Computed values

Task: estimate the r2SCAN result for Ge_Si at the NiSi(001)/Si(001) interface (0.56×10¹⁴ per cm²) (remark: the contact is strongly strained; an idealized interface; this method failed its lab check).
Answer: impurity energy at the interface relative to the Si interior -0.07 eV and ΔE_seg (NiSi bulk → interface) -0.50 eV

Q: What does r2SCAN give for tellurium substituting for phosphorus at the Au(001)/InP(001) interface (1.43×10¹⁴ per cm²) (remark: the reference site may not be converged; a lone dopant may differ; an idealized interface; this method failed its lab check on Si and Ge)?
A: The ΔE_seg (InP bulk → interface) is -0.87 eV.